Simulation summary

(001) MnCo2 surface (No. 63), t_film = 5.8 Å | r²SCAN (remark: doubtful) | work function 5.13 eV
(11-20) InAu2SbBi2 surface (No. 160), t_film = 7.1 Å | HSE | work function 4.29 eV
(101) RhSn2 surface (No. 140), t_film = 10.6 Å | HISS | work function 4.55 eV
(100) TaGa2Al surface (No. 139), t_film = 15.2 Å | HSE03 | work function 4.26 eV